First-principles data

Calculations on an iron-for-molybdenum substitution (Fe(Mo)) in α-MoO3 (Pnma) (dopant: Fe, 6.25%) with EV93 (remark: doubtful: the cells may differ in a second way, such as a distortion that only some of them made, so their differences needn't come from the stated change) yield a total magnetic moment per cell of 2 Bohr magnetons and a largest local magnetic moment (spin contribution) of 1.494 Bohr magnetons.

Calculations on a neutral platinum antisite on the copper site (Pt(Cu)) (site 5 of 5) in Pt4NiCu11 (Fmmm) (32-atom supercell, elemental reference states) with HSE06 (remark: doubtful: it includes the strain energy of another functional's geometry) yield a ΔEf of 0.20 eV.

With HSE06, we obtain for the (100) surface plane of CaRh2Si2 (I4/mmm) (t_film = 4.0 Å) (remark: doubtful) a work function Φ of 4.09 eV.

Calculations on Ni9ZnSb2 (P4/mmm) with N12 yield a density of states within about 0.4 eV of the Fermi energy of 0.862 states/eV per atom, a DOS spin polarization near EF of -4.53 % and a largest local magnetic moment (spin contribution) of 0.123 Bohr magnetons.